r2SCAN with hybrid band edges run on film of a-Nb₀.₉Zr₀.₁O₂.₄₅ on ML WSe₂ (remark: a learned potential made the glass; this method failed its lab check) finished: conduction band offset ΔEc (positive if lower in the semiconductor) = -0.62 eV
r2SCAN with HSE06 band edges run on Re on InGaAs2(001) (remark: this method failed a lab check: a barrier's change between two contacts on one III–V crystal; this method failed a lab check: a barrier's change between two nitrides or other such compounds on Si or Ge) finished: electron injection barrier = 0.13 eV, hole injection barrier = 0.39 eV
r2SCAN+rVV10 with HSE06 band edges run on SiO₂(001) (α-cristobalite structure)–Sn(100) interface finished: electron injection barrier = 1.91 eV
r2SCAN+rVV10 with HSE06 band edges run on TaN(101̄0) (P6̄2m)/orthorhombic AlInN₂(100) [wurtzite (11-20)] (remark: this method failed a lab check: a barrier's change between two metals on one substrate) finished: electron injection barrier = 0.67 eV, hole injection barrier = 1.84 eV
r2SCAN+rVV10 with HSE06 band edges run on hexagonal CuS(0001)/trigonal Ge₂Sb₂Te₅(0001) (remark: this method failed a lab check: a barrier's change between two metals on one substrate) finished: electron injection barrier = 0.33 eV, hole injection barrier = -0.03 eV
r2SCAN+rVV10 with HSE06 band edges run on rhombohedral NiS(112̄0)/SiC(110) (F4̄3m) (remark: this method failed a lab check: a barrier's change between two metals on one substrate) finished: electron injection barrier = 0.51 eV, hole injection barrier = 1.71 eV
r2SCAN with HSE06 band edges run on C₄₉-TiSi₂/Ga₂AsP(001) interface (remark: this method failed a lab check: a barrier's change between two contacts on one III–V crystal; this method failed a lab check: a barrier's change between two nitrides or other such compounds on Si or Ge) finished: electron injection barrier = 1.23 eV, hole injection barrier = 0.58 eV
r2SCAN+rVV10 with HSE06 band edges run on rhombohedral As(0001)/hexagonal ZnS(0001)A [4H polytype] (remark: this method failed a lab check: a barrier's change between two metals on one substrate) finished: electron injection barrier = 2.27 eV, hole injection barrier = 1.17 eV
r2SCAN+rVV10 with HSE06 band edges run on tetragonal MnIr(112)/orthorhombic Bi₂SiO₅(110) (remark: this method failed a lab check: a barrier's change between two metals on one substrate) finished: electron injection barrier = 1.23 eV
r2SCAN with HSE06 band edges run on Au2Pb on InAlP2(001) (remark: this method failed its lab check) finished: electron injection barrier = 1.24 eV, hole injection barrier = 0.99 eV
r2SCAN with HSE06 band edges run on Ti2AlC on In2AsP(001) (remark: this method failed a lab check: a barrier's change between two contacts on one III–V crystal; this method failed a lab check: a barrier's change between two nitrides or other such compounds on Si or Ge) finished: electron injection barrier = -0.25 eV
r2SCAN+rVV10 with HSE06 band edges run on orthorhombic HfSi(001)/rhombohedral Ge₄As₂Te₇(0001) (remark: this method failed a lab check: a barrier's change between two metals on one substrate) finished: electron injection barrier = 0.07 eV